First-principles data

According to HSE06, C on B's site next to S on N's site in BN (F-43m) (charge +1, spin 1/2, about C3v symmetry, nucleus: B with 4 N at 1.54 to 1.56 Å, 2.28 Å from the atom with the most spin, mean of 3 alike) has a ¹¹B quadrupolar coupling constant CQ of 0.38 MHz, a nuclear quadrupole coupling asymmetry η of 0.60, a Voronoi spin population of the atom of 0.015 electrons, a s-orbital spin population in the atom's PAW sphere of 0.002 electrons and a p-orbital spin population in the atom's PAW sphere of 0.001 electrons.